Calculated properties

In2S2Se (100) (C2), film 19.8 angstroms in thickness | GGA-PBE | calculated bandgap 0.4 eV
ordered In0.5Ga0.5S (P-3m1), nanosheet, thickness 1 layer | PBE+D3(BJ) | calculated bandgap 2.0 eV